[LAK on r²SCAN geometries] amorphous InGaZnO4 of low density (5.24 g/cm³), O vacancy holding one H (charge 0; as H on metal; the missing O was bonded to 2 Ga and 1 Zn; nearest metals Ga at 1.7 Å, Zn at 2.0 Å, Ga at 2.3 Å, Zn at 3.0 Å and Zn at 3.4 Å) (remark: not checked against measurements; a learned potential made the glass; it may ionize in a larger cell; this form is never the stable one in HSE06): standard deviation of the whole ESR pattern from In, Ga and H hyperfine splittings = 155.2 mT, standard deviation of the whole ESR pattern from In, Ga and H hyperfine splittings (without the nucleus that adds most) = 41.6 mT, participation ratio of the spin (as a share of a cell of about 170 atoms) = 0.051